We ran HSE06 on Nb on Zr's site next to interstitial H in monoclinic ZrO2 (space group P21/c) (charge +1, spin 1/2, about C1 symmetry, nucleus: O with 1 H at 1.93 Å, 1 Nb at 2.05 Å and 2 Zr at 2.10 to 2.16 Å, 2.05 Å from the atom with the most spin) and found that its smallest-magnitude principal value of the ¹⁷O hyperfine tensor is 5.38 MHz, its intermediate-magnitude principal value of the ¹⁷O hyperfine tensor is -5.50 MHz, its largest-magnitude principal value of the ¹⁷O hyperfine tensor is 7.08 MHz and its core spin-polarisation contribution to A_iso(¹⁷O) is 1.20 MHz.
We ran HSE06 on the silicon-titanium pair (Si(Hf)–Ti(Hf)) in monoclinic HfO2 (charge -1, spin 1/2, about C1 symmetry, nucleus: O with 1 Ti at 2.01 Å and 2 Hf at 2.06 to 2.10 Å, 2.01 Å from the atom with the most spin) and found that its smallest-magnitude principal value of the ¹⁷O hyperfine tensor is 0.02 MHz, its intermediate-magnitude principal value of the ¹⁷O hyperfine tensor is 5.38 MHz, its largest-magnitude principal value of the ¹⁷O hyperfine tensor is 7.79 MHz and its core spin-polarisation contribution to A_iso(¹⁷O) is -0.33 MHz.